formula  case  functional  remark  result
CH3(ads) on O-precovered Mo(110) with an O areal density of 8.0 × 10^14 cm⁻²  1.12 nm² cell  RPBE//rev-vdW-DF2  the same calculation in rev-vdW-DF2 missed its lab check on clean surfaces  ΔE_ads (negative for stable adsorption) -1.58 eV; ΔΔE_ads vs. clean surface (positive = weaker binding) 0.46 eV
BH3 adsorbed on Ru(0001) precovered with 3.1 Me-amd per nm²  1.59 nm² cell, Me-amd: N,N'-dimethylacetamidinate  rev-vdW-DF2  this method missed its lab check on clean surfaces  ΔE_ads (negative for stable adsorption) -2.65 eV